{"compound": "lithium hydroxide (LiOH)", "space_group": "P4/nmm, no. 129", "system": "nanosheet, 5-layer", "method": "MACE-MPA-0+D3(BJ) (machine-learned potential)", "cleavage energy E_cl [J m-2]": 0.32}
{"compound": "Sn3SSe5", "space_group": "R3", "system": "sheet, 1 layer", "method": "PET-OMat-S+D3(BJ) (machine-learned potential)", "cleavage energy E_cl [J m-2]": 0.36}
{"compound": "Sn3S5Se", "space_group": "R3", "system": "sheet, 1 layer", "method": "PBE+D3(BJ)", "cleavage energy E_cl [J m-2]": 0.33}
{"compound": "alpha-molybdenum ditelluride", "system": "nanosheet, 3-layer", "method": "rev-vdW-DF2", "cleavage energy E_cl [J m-2]": 0.35}